When a pair made of a Mg dopant on a Ga site and the F interstitial in wurtzite gallium mononitride (charge -1, spin 1/2, about Cs symmetry, nucleus: Mg with 1 F at 1.85 Å and 3 N at 2.00 to 2.04 Å, part of the defect, 2.88 Å from the atom with the most spin) is calculated with PBEsol on HSE06 geometries (remark: the isotropic part lacks core polarization), the isotropic ²⁵Mg hyperfine coupling a is 0.60 MHz and the axial ²⁵Mg hyperfine coupling b (A∥ = a + 2b) is -0.20 MHz.

When a pair made of a Na dopant on a Mg site and a Na dopant on a Mg site in MgO (magnesium monoxide) (Fm3̄m, cubic) (charge 0, spin 1, about D2h symmetry, nucleus: Mg with 6 O at 2.03 to 2.12 Å, 2.05 Å from the atom with the most spin, mean of 4 alike) is calculated with r2SCAN on HSE06 geometries (remark: HSE06, which gave the structure, may spread the hole too far; the isotropic part lacks core polarization), the isotropic ²⁵Mg hyperfine coupling a is 1.79 MHz and the axial ²⁵Mg hyperfine coupling b (A∥ = a + 2b) is -0.19 MHz.

We ran DD-PBE0 on HSE06 geometries on a pair made of a Mg dopant on a Si site and the O interstitial in 4H-carborundum (P6₃mc, hexagonal) (4H polytype, charge +1, spin 1/2, on the quasi-cubic site of Si, about C1 symmetry, nucleus: Mg with 1 O at 1.99 Å and 4 C at 2.02 to 2.46 Å, part of the defect, 2.1 Å from the atom with the most spin) (remark: the isotropic part lacks core polarization) and found that its isotropic ²⁵Mg hyperfine coupling a is 6.00 MHz and its axial ²⁵Mg hyperfine coupling b (A∥ = a + 2b) is -3.96 MHz.

When a pair made of a Be dopant on a B site and a Mg dopant on a B site in BN (boron nitride) (F4̄3m, cubic) (charge -1, spin 1/2, about Cs symmetry, nucleus: Mg with 4 N at 1.82 to 1.85 Å, part of the defect, 1.85 Å from the atom with the most spin) is calculated with DD-PBE0 on HSE06 geometries (remark: the isotropic part lacks core polarization), the isotropic ²⁵Mg hyperfine coupling a is 0.78 MHz and the axial ²⁵Mg hyperfine coupling b (A∥ = a + 2b) is -4.03 MHz.